{"formula": "KCuO₂", "sg": "#63", "xc": "DFT (r2SCAN)", "bulk modulus [GPa]": 41}
{"formula": "Ca₄PbO₅", "sg": "#79", "xc": "hybrid DFT (HSE06)", "formation energy [eV per atom]": -2.54}